Computed values

At the PBEsol level, IrMn (space group C2/m) (+0.75% biaxial strain in the (001) plane) shows a magnetic moment per atom of 0.0 μB/atom. At the PBE+U level, CoO (space group R3m, No. 160) shows a magnetic moment per atom of 0.0 μB/atom.